Calculated properties

We ran r²SCAN on a ScNi/AlGaN$_2$ (0001) Schottky junction and found that its interfacial energy is -0.58 J/m2. We ran r²SCAN on a Ni$_2$Si/Si (111) Schottky junction, with Se segregated at the interface and found that its interfacial energy is 0.81 J/m2. When a Nb$_3$Te/Si (001) Schottky junction is calculated with r²SCAN, the interfacial energy is 0.60 J/m2. We ran r²SCAN on a TiNi/GaN (0001) Schottky junction and found that its interfacial energy is -0.76 J/m2.